DFT results

Formula & Symmetry & System & Method & Remark & Result \\
\hline
monoclinic HfO$_{2}$ & P2$_{1}$/c & calcium–carbon defect pair (Ca$_{Hf}$–C$_{O}$), charge 0, spin 1, on the O site with 3 Hf at a mean 2.08 Å, about C1 symmetry, nucleus: O with 3 Hf at 2.02 to 2.10 Å, 2.67 Å from the atom with the most spin & r²SCAN on HSE06 geometries & in a test radical the isotropic part was over 25% off the all-electron value & ¹⁷O hyperfine coupling (A$_{xx}$ + A$_{yy}$ + A$_{zz}$)/3 -12.4 MHz; electron–nuclear dipolar coupling constant T for ¹⁷O (A∥ = A$_{iso}$ + 2T) -4.27 MHz \\
α-Al$_{2}$O$_{3}$ & - & magnesium–magnesium defect pair (Mg$_{Al}$–Mg$_{Al}$), charge +1, spin 3/2, about C1 symmetry, nucleus: O with 3 Al at 1.86 to 2.19 Å and 1 Mg at 1.97 Å, 2.95 Å from the atom with the most spin & DD-PBE0 on HSE06 geometries & the ground state is unsure & ¹⁷O hyperfine coupling (A$_{xx}$ + A$_{yy}$ + A$_{zz}$)/3 -15.6 MHz; electron–nuclear dipolar coupling constant T for ¹⁷O (A∥ = A$_{iso}$ + 2T) -38.7 MHz; ¹⁷O C$_{Q}$ -13.6 MHz; spin density integrated over the atom's Voronoi cell 0.741 electrons \\
monoclinic ZrO2 & P21/c & Ge on Zr's site next to Sc on Zr's site, charge 0, spin 1/2, about C1 symmetry, nucleus: O with 3 Zr at 2.11 to 2.17 Å and 1 O at 2.16 Å, 2.16 Å from the atom with the most spin & hybrid DFT (HSE06) & a lower, rearranged state exists & ¹⁷O hyperfine coupling (A$_{xx}$ + A$_{yy}$ + A$_{zz}$)/3 -69.2 MHz; electron–nuclear dipolar coupling constant T for ¹⁷O (A∥ = A$_{iso}$ + 2T) -69.5 MHz; ¹⁷O C$_{Q}$ -5.90 MHz; nuclear quadrupole coupling asymmetry η 0.22; spin density integrated over the atom's Voronoi cell 0.422 electrons; PAW-sphere s spin population of the atom 0.011 electrons \\